Computed values

r2SCAN+rVV10 run on ordered SnTe0.5Se0.5 [R3m] finished: C11 = 51.1 GPa, C12 = 23.4 GPa, C13 = 17.3 GPa, C33 = 24.5 GPa, C44 = 12.7 GPa, C14 = -4.9 GPa